Crystal; Case; Theory; Remark; Reaction energy of the ligand's uptake [eV]
fluorinated MgO(111), with 13.1 F per nm²; reaction Mg(CH3)* + F* + Al(CH3)3(g) → Mg(CH3)2* + AlF(CH3)2(g) at a top Mg atom (originally bonded to 3 O and 3 F), 1.22 nm² cell; rev-vdW-DF2//r²SCAN+rVV10; not checked against measurements; 1.11
F-terminated m-HfO2(-111) (18.3 F nm⁻²); "reaction Hf(OiPr)3* + F* + iPrOH(g) → Hf(OiPr)4* + HF(g) at a top Hf atom (originally bonded to 6 F; already out on the surface, 6.3 Å from its lattice site), in a rebuilt form of the surface, 1.31 nm² cell"; RPBE//r²SCAN+rVV10; "not checked against measurements; includes a rearrangement of the surface; the surface has many rebuilt forms, and lower ones may exist; the surface is metastable, as it has a lower form"; 0.81
(111) surface of β-PbF2; reaction Pb* + NH3(g) → Pb(NH3)* at a top Pb atom (originally bonded to 7 F), 1.35 nm² cell; r²SCAN+rVV10; not checked against measurements; -0.57
CuCl2(001) surface; reaction Cu(SMe2)* + SMe2(g) → Cu(SMe2)2* at a top Cu atom (originally bonded to 4 Cl), 1.67 nm² cell; HSE06-D3(BJ)//r²SCAN+rVV10; "not checked against measurements; a lower magnetic state may exist; a state may be metastable; its electronic state is in doubt"; -0.45
amorphous-phase HfOF2; reaction Hf* + F* + SiI4(g) → HfI* + SiFI3(g) at a top Hf atom (originally bonded to 6 F), 1.39 nm² cell; HSE06-D3(BJ)//r²SCAN+rVV10; "not checked against measurements; one site of one small amorphous model"; -0.12
HfF4(100) with one added HfF4 unit; reaction Hf(OCH3)2* + F* + Si(CH3)3(OCH3)(g) → Hf(OCH3)3* + SiF(CH3)3(g) at the added Hf atom (originally bonded to 6 F), 1.52 nm² cell; r²SCAN+rVV10; not checked against measurements; -0.36
α-AlF3(01-12) with a single AlF3 ad-unit; reaction Al* + DME(g) → Al(DME)* (DME = 1,2-dimethoxyethane) at the added Al atom (originally bonded to 5 F), 1.92 nm² cell; HSE06-D3(BJ)//r²SCAN+rVV10; "not checked against measurements; a state may be metastable"; -1.89
CdF2(111) surface; reaction Cd* + F* + HI(g) → CdI* + HF(g) at a top Cd atom (originally bonded to 7 F), 1.50 nm² cell; r²SCAN+rVV10; not checked against measurements; -1.22
(100) ScF3 at the fivefold site; reaction Sc(NMe2)2* + F* + HNMe2(g) → Sc(NMe2)3* + HF(g) at a top Sc atom (originally bonded to 5 F), 1.62 nm² cell; RPBE//r²SCAN+rVV10; "not checked against measurements; a state may be metastable; includes a rearrangement of the surface"; 1.83
NiF2(110) surface; reaction Ni(Me2amd)* + F* + H(Me2amd)(g) → Ni(Me2amd)2* + HF(g) (Me2amd = N,N'-dimethylacetamidinate) at a top Ni atom (originally bonded to 5 F), 1.20 nm² cell; rev-vdW-DF2//r²SCAN+rVV10; "not checked against measurements; crowded by its periodic images; its electronic state is in doubt"; 0.93
α-PdCl2(110); reaction Pd* + Cl* + Hhfac(g) → Pd(hfac)* + HCl(g) at a top Pd atom (originally bonded to 4 Cl), 1.55 nm² cell; RPBE//r²SCAN+rVV10; not checked against measurements; 1.05
MgF2(110) surface; reaction Mg(OiPr)* + F* + iPrOH(g) → Mg(OiPr)2* + HF(g) at a top Mg atom (originally bonded to 5 F), 1.58 nm² cell; r²SCAN+rVV10; "not checked against measurements; a state may be metastable"; 1.23
(01-12) GaF3 at the fivefold site; reaction Ga(SCH3)2* + F* + CH3SH(g) → Ga(SCH3)3* + HF(g) at a top Ga atom (originally bonded to 5 F), 2.01 nm² cell; r²SCAN+rVV10; "not checked against measurements; a state may be metastable"; 0.84
Cl-terminated m-HfO2(-111) (9.2 Cl nm⁻²); reaction Hf(CH3COO)* + Cl* + CH3COOH(g) → Hf(CH3COO)2* + HCl(g) at a top Hf atom (originally bonded to 4 O and 3 Cl), 1.31 nm² cell; rev-vdW-DF2//r²SCAN+rVV10; "not checked against measurements; includes the strain of a crowded layer; may include a rearrangement of the surface"; -0.48
clean β-Ga2O3(010); reaction GaCl3* + CH3CN(g) → GaCl3(CH3CN)* at a top Ga atom (originally bonded to 3 O), 1.37 nm² cell; r²SCAN+rVV10; "not checked against measurements; a state may be metastable; the surface is metastable, as it has a lower form"; -0.26
CrF3(01-12) at its fivefold site; reaction Cr(hfac)* + F* + Hhfac(g) → Cr(hfac)2* + HF(g) at a top Cr atom (originally bonded to 5 F), 1.27 nm² cell; r²SCAN+rVV10; "not checked against measurements; a state may be metastable"; 0.25